formula  symmetry  case  theory  remark  result
MnRuP4  P2/m  -  DFT (r2SCAN)  -  calculated bandgap energy 0.00 eV
intermetallic YbPtPb$_{2}$  P4/mmm  -  DFT-PBEsol  -  compression modulus 75 GPa
intermetallic Co$_{4}$Pd  Immm  -  DFT-PBEsol  -  volume per atom 11.3 Å³/atom
intermetallic BaMgCoGa$_{2}$  P4/mmm  -  SOGGA  -  near-Fermi-level density of states (DOS, window half-width ≈ 0.4 eV) 0.510 states/eV per atom
intermetallic WRh$_{2}$Ni  I4/mmm  -  DFT (r2SCAN)  -  volume per atom 13.4 Å³/atom
TaMoN  P4/nmm  -  mBEEF  doubtful: it includes the strain energy of another functional's geometry  heat of formation -0.75 eV/atom
intermetallic Zr$_{2}$FeZn  P4/mmm  -  SevenNet-l3i5 (machine-learned potential)  doubtful: it relaxed to a cell whose proportions differ from the given one's by over 8%  volume per atom 17.5 Å³/atom
palladium silver antimonide Pd$_{3}$Ag$_{2}$Sb  Cmmm  -  vdW-DF2  doubtful: it includes the strain energy of another functional's geometry  heat of formation 0.03 eV/atom
niobium cobalt silicide NbCoSi  Pnma  -  BEEF-vdW  doubtful: it includes the strain energy of another functional's geometry  heat of formation -0.72 eV/atom
cobalt monoboride  Pnma  -  AM05  doubtful: it includes the strain energy of another functional's geometry  heat of formation -0.51 eV/atom
strontium gold silicide SrAuSi  P-6m2  -  DFT-PBEsol  -  heat of formation -0.67 eV/atom
strontium iron copper oxide Sr$_{2}$FeCuO$_{4}$  C2/m  2:2 superlattice  r2SCAN+rVV10  not the ground state  electron effective mass 3.81 m₀